| formula | case | theory | remark | N···N separation for the bond broken by the reaction [Å] | Mayer BO for the N-N bond that undergoes cleavage | Ru-N distance, shorter of the reaction's new bonds [Å] | Mayer bond order (MBO) of the shorter Ru–N bond made in the reaction | Ru···N separation for the longer bond made in the reaction [Å] | Ru–N bond order (Mayer) for the longer of the bonds formed in the reaction |
|---|---|---|---|---|---|---|---|---|---|
| activated complex through which N<sub>2</sub>H<sub>4</sub> oxidatively adds to Ru(CH<sub>2</sub>CHCH<sub>2</sub>)<sub>2</sub> in the gas phase to yield Ru(CH<sub>2</sub>CHCH<sub>2</sub>)<sub>2</sub>(NH<sub>2</sub>)<sub>2</sub> | singlet path, step 2 of 2 | ωB97X-D3(BJ) | spin-contaminated | 1.91 | 0.59 | 1.98 | 0.69 | 2.23 | 0.46 |
| transition state for gas-phase oxidative addition of N2H4 to RuCl4 to give Ru(NH2)2Cl4 | singlet path, step 1 of 2 | ωB97X-V | spin-contaminated | 1.43 | 1.06 | 2.09 | 0.53 | 2.64 | 0.12 |